compound  symmetry  observed  method  result
Rb2Zn5O6  P-4m2  -  r2SCAN+rVV10  density 5.30 g/cm³; crystal binding energy relative to isolated atoms 3.60 eV atom⁻¹
Cr3Si-type Nb$_{3}$Pt  -  density 11.5 g/cm³  r2SCAN  density 11.38 g/cm³; crystal binding energy relative to isolated atoms 6.70 eV atom⁻¹; total DOS at the Fermi energy 1.36 per eV per atom
trigonal PbMgGe$_{2}$Cl$_{14}$  P$\bar{3}$1c  -  vdW-DF-cx  density 2.62 g/cm³; formation energy ΔE$_{cp}$ relative to the most competing phases 35 meV/atom
tetragonal LaIrGe$_{3}$  I4mm  -  r2SCAN  density 9.12 g/cm³; formation energy ΔE$_{cp}$ relative to the most competing phases -57 meV/atom; crystal binding energy relative to isolated atoms 5.31 eV atom⁻¹; total DOS at the Fermi energy 0.28 per eV per atom
cubic SrTi$_{2}$Al$_{20}$  Fd$\bar{3}$m  -  r2SCAN  density 3.04 g/cm³; formation energy ΔE$_{cp}$ relative to the most competing phases 16 meV/atom; crystal binding energy relative to isolated atoms 3.80 eV atom⁻¹; total DOS at the Fermi energy 0.30 per eV per atom
monoclinic TlHf$_{2}$Te$_{4}$  C2/m  -  r2SCAN+rVV10  density 7.60 g/cm³; formation energy ΔE$_{cp}$ relative to the most competing phases 20 meV/atom; crystal binding energy relative to isolated atoms 4.50 eV atom⁻¹; total DOS at the Fermi energy 0.35 per eV per atom
orthorhombic Cs$_{2}$ZnO$_{2}$  Ibam  -  r2SCAN  density 5.32 g/cm³; formation energy ΔE$_{cp}$ relative to the most competing phases 33 meV/atom; crystal binding energy relative to isolated atoms 3.10 eV atom⁻¹
rhombohedral Cs$_{2}$Pd$_{3}$Bi  R$\bar{3}$m  -  r2SCAN  density 8.39 g/cm³; formation energy ΔE$_{cp}$ relative to the most competing phases 214 meV/atom; crystal binding energy relative to isolated atoms 2.72 eV atom⁻¹; total DOS at the Fermi energy 0.33 per eV per atom
monoclinic TiTeSe  C2/m  TiTeSe (CdI2 type, P-3m1): density 5.79 g/cm³ (X-ray diffraction)  r2SCAN+D4  density 5.59 g/cm³; formation energy ΔE$_{cp}$ relative to the most competing phases -3 meV/atom; total DOS at the Fermi energy 0.26 per eV per atom
monoclinic PtSnSb  P2/m  -  r2SCAN  density 10.17 g/cm³; formation energy ΔE$_{cp}$ relative to the most competing phases 22 meV/atom; crystal binding energy relative to isolated atoms 4.30 eV atom⁻¹; total DOS at the Fermi energy 0.46 per eV per atom
tetragonal Y$_{2}$CrO$_{6}$  I$\bar{4}$2m  -  r2SCAN  density 4.44 g/cm³; formation energy ΔE$_{cp}$ relative to the most competing phases 8 meV/atom; crystal binding energy relative to isolated atoms 6.20 eV atom⁻¹
orthorhombic V$_{2}$RhIr  Amm2  -  r2SCAN  density 12.20 g/cm³; formation energy ΔE$_{cp}$ relative to the most competing phases -2 meV/atom; crystal binding energy relative to isolated atoms 6.01 eV atom⁻¹; total DOS at the Fermi energy 0.39 per eV per atom
trigonal La$_{2}$GeI$_{2}$  P$\bar{3}$m1  -  vdW-DF-cx  density 5.46 g/cm³; formation energy ΔE$_{cp}$ relative to the most competing phases -2 meV/atom
trigonal Cs$_{2}$HfF$_{6}$  P$\bar{3}$m1  -  r2SCAN  density 5.27 g/cm³; formation energy ΔE$_{cp}$ relative to the most competing phases -43 meV/atom; crystal binding energy relative to isolated atoms 5.16 eV atom⁻¹
tetragonal SmTcIrP$_{2}$  P4/nmm  -  LDA  density 10.47 g/cm³; total DOS at the Fermi energy 0.53 per eV per atom
CaSn(BO3)2  R-3  density 4.189 g/cm³ (nordenskiöldine, X-ray density from cell)  PBEsol  density 4.17 g/cm³
tetragonal Pr$_{2}$Ni$_{3}$As$_{2}$P$_{2}$  P$\bar{4}$m2  -  r2SCAN  density 7.19 g/cm³; formation energy ΔE$_{cp}$ relative to the most competing phases 46 meV/atom; total DOS at the Fermi energy 0.40 per eV per atom
rhombohedral Cs$_{2}$LiScBr$_{6}$  R$\bar{3}$m  -  r2SCAN+rVV10  density 4.22 g/cm³; formation energy ΔE$_{cp}$ relative to the most competing phases -18 meV/atom; crystal binding energy relative to isolated atoms 3.66 eV atom⁻¹
Si7P6S2  P2/m  -  r2SCAN  density 1.94 g/cm³; formation energy ΔE$_{cp}$ relative to the most competing phases 46 meV/atom; crystal binding energy relative to isolated atoms 4.18 eV atom⁻¹
Mg2Zr5N8  Immm  -  r2SCAN  density 4.88 g/cm³; formation energy ΔE$_{cp}$ relative to the most competing phases 107 meV/atom; crystal binding energy relative to isolated atoms 6.27 eV atom⁻¹
orthorhombic K$_{2}$ZnO$_{2}$  Ibam  density 3.36 g/cm³ (orthorhombic)  r2SCAN+rVV10  density 3.56 g/cm³; formation energy ΔE$_{cp}$ relative to the most competing phases -19 meV/atom; crystal binding energy relative to isolated atoms 3.37 eV atom⁻¹
γ-BiB$_{3}$O$_{6}$  P2$_{1}$/c  BiB3O6 (C2): density 5.01 g/cm³  r2SCAN  density 6.17 g/cm³; formation energy ΔE$_{cp}$ relative to the most competing phases -14 meV/atom; crystal binding energy relative to isolated atoms 6.09 eV atom⁻¹
triclinic TaS$_{2}$I$_{2}$  P$\bar{1}$  -  r2SCAN+rVV10  density 5.77 g/cm³; formation energy ΔE$_{cp}$ relative to the most competing phases 25 meV/atom; crystal binding energy relative to isolated atoms 4.18 eV atom⁻¹
monoclinic TaReO$_{6}$  P2$_{1}$  -  r2SCAN  density 7.15 g/cm³; formation energy ΔE$_{cp}$ relative to the most competing phases 6 meV/atom; crystal binding energy relative to isolated atoms 6.34 eV atom⁻¹